Si dangling bond (backed by two N and one O) with added OH near the interface of Si2N2O on Si(001), 3.5 Å into the amorphous Si2N2O from interface 1 by DFT-r2SCAN (remark: one site in one model; the site was built around H, so may be tight; a lower structure may be missing; not checked against measurements) => passivation reaction energy (negative if exothermic) exchanging atoms with O2 molecules and H2 molecules (Fermi level at mid-gap of Si) -5.14 eV, reaction energy ΔE of defect + H2O → passivated defect + 1/2 H2 (Fermi level at Si midgap, negative when exothermic) -2.66 eV
Si dangling bond (backed by three O) with added OH near the interface of SiO2 on the polar faces of 4H-SiC, 4.6 Å into the amorphous SiO2 from interface 1, the Si face, (0001), of 4H-SiC against SiO2 by DFT-r2SCAN (remark: one site in one model; the site was built around H, so may be tight; a lower structure may be missing; not checked against measurements) => passivation reaction energy (negative if exothermic) exchanging atoms with O2 molecules and H2 molecules (Fermi level at mid-gap of 4H-SiC) -5.30 eV, passivation reaction energy (negative if exothermic) from H2O, releasing 1/2 H2 (Fermi level at mid-gap of 4H-SiC) -2.82 eV
Si dangling bond (backed by three N) with added OH near the interface of Si3N4 on the polar faces of GaN, 1.0 Å into the amorphous Si3N4 from interface 2, the N face, (000-1), of GaN against Si3N4 by DFT-HSE06 (remark: one site in one model; the site was built around H, so may be tight; a lower structure may be missing; not checked against measurements) => passivation reaction energy (negative if exothermic) exchanging atoms with O2 molecules and H2 molecules (Fermi level at mid-gap of GaN) -3.70 eV, passivation reaction energy (negative if exothermic) from H2O, releasing 1/2 H2 (Fermi level at mid-gap of GaN) -1.09 eV
Si4O5N2 on Si(001), Si dangling bond (backed by three Si, a centre of the Pb family) with added OH near the interface, 0.9 Å into the Si from interface 1 by HISS (remark: one site in one model; the site was built around H, so may be tight; a lower structure may be missing; not checked against measurements) => passivation reaction energy (negative if exothermic) exchanging atoms with O2 molecules and H2 molecules (Fermi level at mid-gap of Si) -3.61 eV, reaction energy ΔE of defect + H2O → passivated defect + 1/2 H2 (Fermi level at Si midgap, negative when exothermic) -0.85 eV